According to HSE06 on r²SCAN+rVV10 geometries, (La, Mo)-codoped t-Hf0.5Zr0.5O2 (P42/nmc) with dopants on 12.5% and 6.25% of cation sites, respectively (zero stress, one Hf13Zr13La4Mo2O64 special quasirandom structure (SQS)) (remark: not checked against measurements; the tetragonal cell is distorted, and is tetragonal only on average) has a highest filled level relative to the polar Pca21 phase's (aligned at the anions) of -0.04 eV and a lowest empty level relative to the polar Pca21 phase's (aligned at the anions) of 0.45 eV. According to r²SCAN ΔSCF on r²SCAN+rVV10 geometries, a surface N atom (bonded to 3 H and Hf; 1.0 Å above the adsorbate-free surface's top heavy atom) beside reacted HF (split into F (on Hf) and H (on N)) on aminated (001)-oriented monoclinic HfO2 with surface densities of 3.8 nm⁻² for bridging NH2 and 3.8 nm⁻² for bridging OH (θ = 0.95 nm⁻²) (remark: its lab check passed, but had no case like this; the surface is metastable, as it has a lower form; other products may be lower) has a core-level N 1s binding energy (from the vacuum level of the adsorbate-free surface, calibrated to one measured line) of 405.15 eV. According to DD-PBE0 + transition-state theory with r²SCAN prefactors, H interstitial in 4:1:1 (In:Sn:Zn) amorphous In-Sn-Zn oxide (model 1 (150 atoms/cell)) (remark: a learned potential made the glass; the activation energy is too high, to judge by measurements on In-Ga-Zn oxides) has a log10 of the defect's diffusivity in cm²/s (charge +1, at 100 °C) of -16.1, a log10 of the defect's diffusivity in cm²/s (charge +1, at 200 °C) of -13.0, a log10 of the defect's diffusivity in cm²/s (charge +1, at 300 °C) of -10.9 and a log10 of the defect's diffusivity in cm²/s (charge +1, at 400 °C) of -9.5. At the ωB97M-V/SMD//B3LYP-D4 level, the reaction of the SiO2 model cluster Si(OSiH3)3-OSiH3 with two molecules of HF in water that breaks the Si–O bond (3 additional explicit water molecules, 1 M preassociated etchant, associative pathway) (remark: this method missed its lab check) shows a gas-phase electronic part of the Gibbs energy barrier at 25 °C of 2.3 kJ/mol, a continuum solvation part of the Gibbs energy barrier at 25 °C of -16.2 kJ/mol, a zero-point part of the Gibbs energy barrier at 25 °C of 11.5 kJ/mol, a thermal enthalpy part of the Gibbs energy barrier at 25 °C of -4.5 kJ/mol and an entropic (-TΔS) part of the Gibbs energy barrier at 25 °C of 73.1 kJ/mol.